Calculated properties

According to WC, RhCu7 (space group P-6m2) (at 10 GPa) has a mean density of states in a window of roughly ±0.2 eV centred on EF of 0.375 states/eV per atom.
At the DFT (PBEsol) level, PbCd2Se2Te (space group P3m1) (same cell size and shape as PbSn2Se2Te) shows a mean density of states in a window of roughly ±0.2 eV centred on EF of 0.065 states/eV per atom.
At the HSE06+D3(BJ) level, ordered SiS1.5Se0.5 (space group Fmm2) (at 12 GPa) shows a mean density of states in a window of roughly ±0.2 eV centred on EF of 0.268 states/eV per atom.
At the DFT (PBEsol) level, V2GaC (space group P63/mmc) (-1% [1-100] uniaxial strain) shows a mean density of states in a window of roughly ±0.2 eV centred on EF of 0.561 states/eV per atom, a strain energy per atom of 1.142 meV/atom and a uniaxial stress (+ tensile, − compressive) of -3.135 GPa.
According to HSE12s, rock-salt HgSe (space group Fm-3m) (at 1.5 GPa) has a mean density of states in a window of roughly ±0.2 eV centred on EF of 0.380 states/eV per atom and a mean magnitude of the group velocity on the Fermi surface of 6.666 10⁵ m/s.
At the DFT (r2SCAN) level, LaCoGa5 (space group P4/mmm) shows a mean density of states in a window of roughly ±0.2 eV centred on EF of 0.323 states/eV per atom.
At the DFT (PBEsol) level, Y2PdMn3Ga4 (space group P-4m2) shows a mean density of states in a window of roughly ±0.2 eV centred on EF of 0.755 states/eV per atom, a spin polarization around the Fermi energy of -24.15 %, a Voigt–Reuss–Hill shear modulus of 32.07 GPa, a VRH-averaged elastic modulus E of 86.53 GPa, a c11 of 115.6 GPa and a c12 of 74.65 GPa.
At the optB88-vdW level, MoPtGa (space group Cmmm) (same cell size and shape as MoPtAl) shows a mean density of states in a window of roughly ±0.2 eV centred on EF of 0.540 states/eV per atom.